Computed values

| crystal | case | functional | remark | isotope shift of the harmonic wavenumber (¹⁵N in place of ¹⁴N at the defect's N) [cm-1] | isotope shift of the harmonic wavenumber (¹⁵N in place of ¹⁴N at an N 1.74 Å from the defect's P) [cm-1] |
|---|---|---|---|---|---|
| GaN | complex formed by the N self-interstitial and P on the N site (N_{i}–P_{N}), charge +1, C1 symmetry, local vibrational mode: the 5th highest of 6 found about its light atoms, in a phonon gap | r²SCAN | its lab check passed, but had no case like this | -1.4 | -9.0 |